DFT-r2SCAN predicts that an O vacancy near the interface of orthorhombic HfO2(100) on amorphous SiO2 (0.4 Å into the orthorhombic HfO2 from interface 2, at a site bonded to 2 Hf) (remark: one site in one model; the same calculation in HSE06 missed its lab check) has a trap level E_t(+2/0) referenced to E_V of orthorhombic HfO2 of 3.84 eV and a trap level E_t(0/-2) referenced to E_V of orthorhombic HfO2 of 4.45 eV.